| compound | symmetry | theory | energy of mixing from Ba2AgAu4Sb3 and Ba2CuAu4Sb3 in the P-4m2 structure [meV/atom] |
|---|---|---|---|
| Ba4CuAgAu8Sb6 | I-42m | DFT (PBEsol) | -2.624 |